1. CsSrCl3 (space group Cm), +1.5% uniaxial strain along [100]: PET-OMAD-S+D3(BJ) (machine-learned potential) (remark: doubtful) E_strained − E_unstrained 0.517 meV atom⁻¹, tension-positive uniaxial stress 0.283 GPa
2. PdCoOS (space group R3m), +2% biaxial strain in the (11-20) plane, other dimensions held: PET-MAD-S 1.6 (machine-learned potential) E_strained − E_unstrained 13.20 meV atom⁻¹, average in-plane stress (tensile positive) 7.955 GPa
3. CuAu-ordered GaP₀.₅As₀.₅, +1% equibiaxial strain in (100): PET-OMAD-S (machine-learned potential) E_strained − E_unstrained 1.960 meV atom⁻¹, average in-plane stress (tensile positive) 1.463 GPa
4. β-NaS (space group P63/mmc), -0.5% uniaxial strain along [0001]: GGA-PBE E_strained − E_unstrained 0.175 meV atom⁻¹, tension-positive uniaxial stress -0.206 GPa
5. Ga₄TeSeS₂ (space group P3m1), +1.6% equibiaxial strain in (0001): DFT-LDA E_strained − E_unstrained 4.176 meV atom⁻¹, average in-plane stress (tensile positive) 1.707 GPa
6. tetragonal Mn2Sb (space group P4/nmm), +1.5% uniaxial strain along [001]: GGA-PBE (remark: doubtful) E_strained − E_unstrained 1.003 meV atom⁻¹
7. Pb2HfSnO6 (space group Pmm2), +1% biaxial strain in the (010) plane: GGA-PBE E_strained − E_unstrained 1.786 meV atom⁻¹, average in-plane stress (tensile positive) 2.217 GPa
8. hexagonal Mg₂Ni, -0.5% equibiaxial strain in (112̄0): EAM (force field) (remark: doubtful: it relaxed to a cell whose proportions differ from the given one's by over 8%) E_strained − E_unstrained 0.224 meV atom⁻¹, average in-plane stress (tensile positive) -0.383 GPa
9. MnCo₄Ni₃ (space group P4̄m2), +0.8% equibiaxial strain in (100): PET-OMat-S (machine-learned potential) E_strained − E_unstrained 0.819 meV atom⁻¹, average in-plane stress (tensile positive) 1.424 GPa
10. ordered Ge₀.₇₅Si₀.₂₅O₂ (space group P2), -1% equibiaxial strain in (001): GGA-PBE E_strained − E_unstrained 2.768 meV atom⁻¹, average in-plane stress (tensile positive) -4.559 GPa
11. Mg₂ZnO₃ (space group C2/m), -3% equibiaxial strain in (001): SevenNet-0 (machine-learned potential) E_strained − E_unstrained 16.55 meV atom⁻¹, average in-plane stress (tensile positive) -9.508 GPa
12. In₆GaSb₇ (space group R3m), (0001) in-plane biaxial strain of +1.6%, no out-of-plane cell relaxation: GGA-PBE E_strained − E_unstrained 4.954 meV atom⁻¹, average in-plane stress (tensile positive) 1.342 GPa
13. diantimony trisulfide (space group R3̄m), -1.2% equibiaxial strain in (0001): PBE+D3(BJ) E_strained − E_unstrained 2.390 meV atom⁻¹, average in-plane stress (tensile positive) -1.356 GPa
14. InAlPSb (space group Pmm2), strained +3% in shear between [010] and [100]: GGA-PBE E_strained − E_unstrained 1.607 meV atom⁻¹, shear stress τ 0.618 GPa
15. ordered Mo₀.₂₅W₀.₇₅S₂ (space group R3m), (0001) in-plane biaxial strain of -2.25%, no out-of-plane cell relaxation: PBE+D3(BJ) E_strained − E_unstrained 17.99 meV atom⁻¹, average in-plane stress (tensile positive) -7.536 GPa
16. O1-nickel(IV) oxide, (0001) in-plane biaxial strain of +1.5%, no out-of-plane cell relaxation: DFT-LDA E_strained − E_unstrained 6.119 meV atom⁻¹, average in-plane stress (tensile positive) 7.111 GPa